Simulation summary

compound, system, theory, remark, "log10 of the rate constant of crossing the barrier in s⁻¹ (from the adsorbed state, 400 °C)"
low-cristobalite SiO2(101) carrying 4.9 single (Q³) SiOH groups per 100 Å², "reaction Y-O-H* + SiCl4 → Y-O-SiCl3* + HCl (next cycle's ligand exchange; following O-H* + YCp3 → O-Y(C5H5)2* + CpH and then O-Y(C5H5)2* + H2O → O-Y(C5H5)(OH)* + CpH and then O-Y(C5H5)(OH)* + H2O → O-Y(OH)2* + CpH; the grafted Y is bonded to three O and one OH of the surface), 1.63 nm² supercell", transition-state theory on HSE06-D3(BJ)//r2SCAN+rVV10, "r2SCAN+rVV10 missed its lab check on barriers; a barrierless path may exist; a higher saddle may lie on the way; a surface group had already gained or lost an atom, unlike in the equation; the starting fragment isn't quite the equation's", 8.5